We ran DFT-HSE06 on Fe2P2O7 (space group C2/m) and found that its magnetic moment is 0.7 μB per atom.
When a VGeSb(100) slab (space group P4/nmm, no. 129) (film thickness 7.2 Å) is calculated with HSEsol, the magnetic moment is 0.3 μB per atom.
When a CeRuAsO(101) slab (space group P4/nmm, no. 129) (film thickness 3.6 Å) is calculated with DFT-PBEsol, the magnetic moment is 0.0 μB per atom.
We ran MGGAC on Fe6BGe2 (space group P-62m) and found that its magnetic moment is 1.5 μB per atom.
We ran DFT-HSE06 on a thin (11-20)-oriented layer of RuCo₂PtAl₄ (around 8 Å thick, {110} surface in the parent cubic setting, substitutional Si on the outermost Al sites) and found that its magnetic moment is 0.3 μB per atom.
We ran vdW-DF2 on MnAg4Au4Cu2 (space group Cm) and found that its magnetic moment is 0.4 μB per atom.
When a Co₄CuAl₅(101) slab (space group P4/mmm, no. 123) (film thickness 11.1 Å) is calculated with DFT-HSE06, the magnetic moment is 0.4 μB per atom.
When a Fe₃PtNi₂(110) slab (space group P4/mmm, no. 123) (film thickness 5.5 Å) is calculated with DFT-r2SCAN, the magnetic moment is 1.9 μB per atom.
We ran WC on a CrPd₂Au₆(010) slab (space group C2/m, no. 12) (film thickness 7.9 Å) (remark: not the ground state) and found that its magnetic moment is 0.5 μB per atom.
We ran OFR2 on Pu2Pt2In (space group P4/mbm) (remark: not the ground state) and found that its magnetic moment is 2.0 μB per atom.
We ran DFT-r2SCAN on Co₄Pd₈Ni₃Pt (space group R3m, no. 160) and found that its magnetic moment is 0.8 μB per atom.
We ran DFT-PBEsol on a CoPt₂(100) slab (space group I4/mmm, no. 139) (film thickness 5.4 Å) and found that its magnetic moment is 0.9 μB per atom.
When a FeCoGa(100) slab (space group I4mm, no. 107) (film thickness 5.7 Å) is calculated with BEEF-vdW, the magnetic moment is 1.2 μB per atom.
When a MnFeB₃(001) slab (space group Cmcm, no. 63) (film thickness 10.3 Å) is calculated with DFT-PBEsol, the magnetic moment is 0.6 μB per atom.
When USiS (space group P4/nmm, no. 129) is calculated with r2SCAN+SOC, the magnetic moment is 0.6 μB per atom.
When a (111) film of Pt (about 9 Å thick, with Co for the outermost Pt) is calculated with DFT (LDA), the magnetic moment is 1.1 μB per atom.
We ran HISS on Ti₂CoGa₃ (space group P6₃/mmc, no. 194) and found that its magnetic moment is 0.6 μB per atom.
We ran DFT-PBEsol on a Fe₈Si(101) slab (space group I4/mmm, no. 139) (film thickness 12.5 Å) and found that its magnetic moment is 2.0 μB per atom.
We ran DFT-HSE06 on Mn₂GeI₆ (space group P-31m, no. 162) (remark: not the ground state) and found that its magnetic moment is 1.1 μB per atom.
When a Ti₂Fe₃Pt₄(001) slab (space group C2/m, no. 12) (film thickness 23.0 Å) is calculated with BEEF-vdW (remark: doubtful), the magnetic moment is 0.8 μB per atom.
When a thin (010)-oriented layer of Co₅NiGa₆ (t_film ≈ 12 Å, surface ∥ parent {110}_cubic) is calculated with DFT-r2SCAN (remark: doubtful), the magnetic moment is 0.2 μB per atom.
We ran DFT-PBEsol on Zr₂TiCo₆P₆ (space group Fmmm, no. 69) (remark: doubtful: it relaxed to a cell whose proportions differ from the given one's by over 8%) and found that its magnetic moment is 0.2 μB per atom.
Experimentally, CrPt3 (Pm-3m) has a saturation moment per atom of 0.545 μB (Cu3Au type, 0 K, ordered state). We ran r2SCAN+SOC on L12 CrPt₃ and found that its magnetic moment is 0.8 μB per atom.
When Cu3Au-type MnPd₃ is calculated with MVS, the magnetic moment is 1.2 μB per atom.